r2SCAN predicts that tetragonal Sb3SiZr2 (P-4m2) has a r2SCAN plasma frequency of 3.38 eV, a ρ(300 K) for 8 nm × 8 nm wire from r2SCAN of 46.8 μΩ cm, a phonon contribution to the resistivity at 77 K (Ziman formula, r2SCAN meta-GGA) of 4.68 μΩ cm, a phonon-limited temperature coefficient of resistivity α (r2SCAN, 300 K) of 0.36 % per K, a Drude momentum relaxation time at T = 300 K calculated with r²SCAN of 14.3 fs and a r2SCAN electrical resistivity anisotropy ratio (max/min) of 5.8.
r2SCAN gives YbRu2P2 (I4/mmm) a r2SCAN plasma frequency of 3.71 eV, a ρ(300 K) for 8 nm × 8 nm wire from r2SCAN of 20.9 μΩ cm, a phonon contribution to the resistivity at 77 K (Ziman formula, r2SCAN meta-GGA) of 1.36 μΩ cm, a phonon-limited temperature coefficient of resistivity α (r2SCAN, 300 K) of 0.39 % per K, a Drude momentum relaxation time at T = 300 K calculated with r²SCAN of 31.4 fs and a r2SCAN electrical resistivity anisotropy ratio (max/min) of 1.67.
r2SCAN gives rhombohedral Li3Pd2Pt (R-3c) a r2SCAN plasma frequency of 6.60 eV, a ρ(300 K) for 8 nm × 8 nm wire from r2SCAN of 8.3 μΩ cm, a phonon contribution to the resistivity at 77 K (Ziman formula, r2SCAN meta-GGA) of 0.67 μΩ cm, a phonon-limited temperature coefficient of resistivity α (r2SCAN, 300 K) of 0.366 % per K, a Drude momentum relaxation time at T = 300 K calculated with r²SCAN of 27.2 fs and an electrical resistivity anisotropy ratio (max/min) of 3.87.
r2SCAN gives hexagonal Ga5Lu3Ni (P-62m) a r2SCAN plasma frequency of 3.04 eV, a phonon contribution to the resistivity at 77 K (Ziman formula, r2SCAN meta-GGA) of 4.51 μΩ cm, a phonon-limited temperature coefficient of resistivity α (r2SCAN, 300 K) of 0.36 % per K, a Drude momentum relaxation time at T = 300 K calculated with r²SCAN of 18.9 fs, a r2SCAN electrical resistivity anisotropy ratio (max/min) of 1.16 and a ρph(300 K) along the best-conducting direction (r2SCAN) of 25.28 μΩ cm.
r2SCAN predicts that tetragonal BaBiSnZn2 (P4/nmm) has a r2SCAN plasma frequency of 4.51 eV, a ρ(300 K) for 8 nm × 8 nm wire from r2SCAN of 46.9 μΩ cm, a phonon contribution to the resistivity at 77 K (Ziman formula, r2SCAN meta-GGA) of 7.09 μΩ cm, a phonon-limited temperature coefficient of resistivity α (r2SCAN, 300 K) of 0.34 % per K, a Drude momentum relaxation time at T = 300 K calculated with r²SCAN of 7.6 fs and an electrical resistivity anisotropy ratio (max/min) of 13.95.